## tetragonal (P42/nmc) HfO2 with Tb on 18.8% of the cation sites and compensating vacancies on 4.69% of the O sites, stress-free, one quasi-random Hf26Tb6O61 cell
r2SCAN+rVV10 results
remark: the tetragonal cell is distorted, and is tetragonal only on average; nearer to cubic than to tetragonal
mean Bader charge on Tb atoms: 2.22 e
mean Bader charge on Hf atoms: 2.73 e
mean Bader charge on O atoms: -1.38 e